1. one adsorbed indium atom at a step with a triangular microfacet (B type) on the (111) surface of platinum: PBEsol energy at the step's foot relative to the terrace -0.629 eV
2. lone Ag adatom at a square-microfaceted A step on Rh(111): RPBE energy at the step's foot relative to the terrace -0.483 eV
3. lone Ta adatom at a square-microfaceted A step on Al(111): r²SCAN+rVV10 (remark: the adatom is metastable, as it's lower once it enters or rearranges the surface) energy at the step's foot relative to the terrace -1.663 eV
4. Mo monomer at a close-packed step on Pd(100): RPBE (remark: the adatom is metastable, as it's lower once it enters or rearranges the surface; the slab's magnetism may be an artefact) energy at the step's foot relative to the terrace -0.428 eV
5. one adsorbed gold atom at a step with a triangular microfacet (B type) on the (0001) surface of ruthenium: RPBE energy at the step's foot relative to the terrace -0.329 eV
6. lone Mn adatom at a square-microfaceted A step on Au(111): r²SCAN+rVV10 energy at the step's foot relative to the terrace -0.868 eV
7. Co monomer at a close-packed step on Mo(110): RPBE (remark: functionals disagree on its spin) energy at the step's foot relative to the terrace -0.357 eV
8. a single Pt adatom at a close-packed step of V(110): RPBE (remark: the program warned about an electronic state) energy at the step's foot relative to the terrace -0.361 eV